Simulation summary

Q: What does LDA (VWN) give for the (0001) surface of 4H-Cu (6.2 Å slab) (remark: doubtful: it includes the strain energy of another functional's geometry)?
A: The surface energy σ is 1.82 J m-2.
When Cu (fcc, Fm-3m) is measured, the mean surface energy is 1.7 J/m².

Q: What does PET-OMAD-S (machine-learned potential) give for the (10-10) surface of TiAlC2 [R-3m] (3.6 Å film)?
A: The surface energy σ is 1.68 J m-2.

Q: What does PET-OMat-S (machine-learned potential) give for the (0001) surface of Fe<sub>3</sub>Ni<sub>2</sub> [R-3m] (4.0 Å slab)?
A: The surface energy σ is 2.31 J m-2.

Q: What does DFT (LDA) give for the (010) surface of Ti2N2O [Cmc21] (12.0 Å film) (remark: doubtful: it includes the strain energy of another functional's geometry)?
A: The surface energy σ is 1.57 J m-2.

Task: estimate the DFT (r2SCAN) result for the (10-10) surface of Al<sub>2</sub>NbRu<sub>4</sub>Ti [R-3m] (6.2 Å slab) (remark: doubtful: it includes the strain energy of another functional's geometry).
Answer: surface energy σ 2.96 J m-2

Q: What does DFT (PBE) give for the (100) surface of ordered Al<sub>0.5</sub>Ga<sub>0.5</sub>N [Pca2<sub>1</sub>] (13.7 Å slab)?
A: The surface energy σ is 1.85 J m-2.

Task: estimate the EAM (force field) result for the (11-20) surface of hcp Re [P6<sub>3</sub>/mmc] (9.6 Å slab).
Answer: surface energy σ 2.94 J m-2

Task: estimate the DFT (PBE) result for the (001) surface of Ni<sub>3</sub>Te<sub>2</sub> [P2<sub>1</sub>/m] (15.2 Å slab).
Answer: surface energy σ 0.62 J m-2